compound & symmetry & theory & remark & excess enthalpy over a mechanical mixture of Cm ZrSnPtS6 and Cm ZrSnPtSe6 [meV atom⁻¹] \\
\hline
PtS2Se4SnZr & Cm & HSE06 hybrid DFT & doubtful: it includes the strain energy of another functional's geometry & -1.335 \\